We ran DFT-r2SCAN on the (110) surface of SrCu2Si [Cmcm] and found that its work function is 2.75 eV.
We ran DFT-r2SCAN on a (10-14)-oriented surface of ZrTaC2 [P63/mmc] and found that its work function is 3.56 eV.
We ran DFT-r2SCAN on a (100)-oriented surface of MnSi2 [P4/mmm] and found that its work function is 4.17 eV.
We ran r2SCAN+rVV10 on a (110)-oriented surface of pyrochlore Pb4Ru4O13 and found that its work function is 4.67 eV.
We ran DFT-r2SCAN on the (041) surface of Nd2Ni2In [Cmmm] (no spin) and found that its work function is 3.22 eV.
We ran DFT-r2SCAN on a (110)-oriented surface of PtZn3 [I4/mmm] and found that its work function is 4.71 eV.
When a (0001)-oriented surface of LaThB4C2 [R-3m] is calculated with DFT-r2SCAN, the work function is 2.52 eV.
When a (0001)-oriented surface of TmV17B36 [P6/mmm] is calculated with DFT-PBEsol, the work function is 3.44 eV.
When the (111) surface of WC [Pm-3m] is calculated with DFT-r2SCAN, the work function is 5.23 eV. In experiments on WC (P-6m2), the work function is 4.3 eV (approximate value).
When the (112) surface of Zr2Ir [I4/mcm] is calculated with DFT-r2SCAN, the work function is 3.80 eV.
We ran r2SCAN+rVV10 on the (001) surface of CsCu2Sb [P4/nmm] and found that its work function is 1.27 eV.
When a (11-20)-oriented surface of Ti4Os5Ge [R-3m] is calculated with DFT-r2SCAN, the work function is 4.70 eV.
When a (221)-oriented surface of Ta4PtZn2 [Cmmm] is calculated with DFT-r2SCAN, the work function is 4.25 eV.
We ran DFT-r2SCAN on a (101)-oriented surface of MnB2 [Pnma] and found that its work function is 5.16 eV. In experiments on MnB2 (P6/mmm), the work function is 4.14 eV (thermionic emission).
When a (10-10)-oriented surface of ZrVC2 [P63/mmc] is calculated with DFT-r2SCAN, the work function is 3.34 eV.
We ran DFT-r2SCAN on a (2-1-12)-oriented surface of Ti6Cu8O3 [P-3] and found that its work function is 3.81 eV.